First-principles data

Task: estimate the B3LYP-D4/C-PCM result for the second transition state in the aqueous cleavage of the Ge-N bond of GeF3-NH2 (a cluster model of the oxidised surface of a nitride of Ge) by HF2⁻ (3 further explicit waters, etchant at 1 mol/L, associative path; at this point: 2 H transfers).
Answer: Ge-N distance (bond to the leaving group) 1.833 Å and magnitude of the imaginary frequency 427 cm-1